Calculated properties

Ca2Zn(PO4)2 (C2/m) by r²SCAN -> volume 12.9 Å³ per atom
BaCa6O(PO4)4 (#166) by r²SCAN -> bulk modulus 100 GPa
Ce3SbAs2 (#71) by r²SCAN+rVV10 (remark: the magnetic order is undecided) -> net magnetic moment 0.00 μB per atom
MgMn2SnO6 (R3), transition: Curie by HSE06 fit to orders -> mean-field Curie temperature by the fit to orders in HSE06 149 K, Curie-Weiss temperature by the fit to orders in HSE06 132 K, magnon bandwidth by the fit to orders in HSE06 41 meV, spin-wave stiffness by the fit to orders in HSE06 45 meV Å²